DFT results

Compound, Space group, System, Method, Remark, Isotropic ¹¹⁵In hyperfine coupling a [MHz], Axial ¹¹⁵In hyperfine coupling b (A∥ = a + 2b) [MHz]
bixbyite indium(III) oxide, Ia-3, "vanadium substituting for In, charge +1, spin 1/2, on the In site with 6 O at a mean 2.19 Å, about C2 symmetry, nucleus: In with 6 O at 2.15 to 2.35 Å, 3.37 Å from the atom with the most spin, mean of 2 alike", r2SCAN on HSE06 geometries, the isotropic part lacks core polarization, 60.2, 0.80
ZB indium(III) phosphide, -, "In-on-P antisite defect (In_P), charge +1, spin 3/2, about Td symmetry, nucleus: In with 4 In at 2.84 to 2.85 Å, part of the defect and with the most spin", HSE, the isotropic part lacks core polarization, -233, 0.00
IGZO (InGaZnO4), P2/m, "N-N pair (N_O–N_O), Ga and Zn ordered in rows, charge +2, spin 1, on the O site with 2 Ga and 2 Zn at a mean 1.99 Å and the O site with 3 In and 1 Zn at a mean 2.12 Å, about C1 symmetry, nucleus: In with 5 O at 2.08 to 2.31 Å and 1 N at 2.22 Å, 2.22 Å from the atom with the most spin", r2SCAN on HSE06 geometries, the ground state is unsure; the isotropic part lacks core polarization, 233, 13.1
wurtzite gallium(III) nitride, -, "vacancy-In pair (V_N–In_Ga), charge +2, spin 1/2, about Cs symmetry, nucleus: In with 3 N at 2.10 to 2.11 Å, part of the defect and with the most spin", PBEsol on HSE06 geometries, the isotropic part lacks core polarization, 656, 84.0
o-hafnia, Pca21, "In substituting for Hf (In_Hf), charge 0, spin 1/2, about C1 symmetry, nucleus: In with 7 O at 2.07 to 2.47 Å, part of the defect, 2.47 Å from the atom with the most spin", PBEsol on HSE06 geometries, "a lower, rearranged state exists; the electron may be partly the host's own; the isotropic part lacks core polarization", -65.7, 2.13